DFT results

[r2SCAN] NiAl (CsCl prototype), Σ5 (210)[001] symmetric tilt GB, S on Al site, one solute per 0.73 nm² of GB, occupying the most loosely packed Al site (remark: not checked against measurements): energy change on moving the solute from a substitutional site in bulk NiAl to the segregation site = -1.90 eV